| Compound | Space group | Theory | Intrinsic carrier density at 900 K [cm^-3] |
|---|---|---|---|
| BaSbSe2F | P-1 | HSE06 + SOC | 4.7e+15 |